LiPdAl$_{2}$ (No. 225)
functional: r2SCAN meta-GGA
density of states within about 0.2 eV of the Fermi energy: 0.214 states/eV per atom
mean Fermi speed: 11.25 10⁵ m/s

periclase (MgO), +0.8% uniaxial strain along [001]
functional: HSE06@PBE
calculated bandgap energy: 6.45 eV
observed: unstrained MgO (rock-salt, Fm-3m): band gap 8.0 eV (approximate value)

LaAl$_{4}$ (No. 139), on the lattice of SrAl4
functional: r2SCAN meta-GGA
intrinsic resistivity at 300 K: 31.2 μΩ-cm

IrO$_{2}$ (No. 136)
functional: DFT (PBE)
density of states within about 0.2 eV of the Fermi energy: 0.492 states/eV per atom